Simulation summary

When P on O's site in InGaZnO4 in P2/m (with its cations ordered, on the O site with 2 Ga + 2 Zn neighbours at a mean 2.03 Å, net spin 1 μB at charge 0 and 0 μB at charge -1, in a metastable form at charge -1) is calculated with HISS (remark: one charge is never the lowest (negative U); such values missed their lab check), the vertical photoionisation energy for electron release from charge state -1 is 2.08 eV and the E<sub>em</sub>^vert (h⁺ capture, initial q = -1) is 1.96 eV.

We ran r2SCAN molecular dynamics on the O PKA in SiO<sub>2</sub> (α-quartz phase, primary knock-on atom with 2 bonds to Si, 180 atoms, T = 0 K, initial velocity along [1 -0.75 -0.25 0.2] at 66° to one of its bond vectors, aimed 1.4 Å off the O atom 3.0 Å ahead) (remark: this method missed its lab check in oxides; may be off, as a trajectory didn't conserve energy well; from the kinematics of one head-on collision with a free atom) and found that its minimum hydrogen ion kinetic energy to reach the recoil threshold for any stable defect is 73.5 eV, its minimum helium ion kinetic energy to reach the recoil threshold for any stable defect is 25.6 eV, its minimum boron ion kinetic energy to reach the recoil threshold for any stable defect is 17.0 eV, its minimum fluorine ion kinetic energy to reach the recoil threshold for any stable defect is 16.5 eV, its minimum argon ion kinetic energy to reach the recoil threshold for any stable defect is 20.1 eV and its minimum arsenic ion kinetic energy to reach the recoil threshold for any stable defect is 28.3 eV.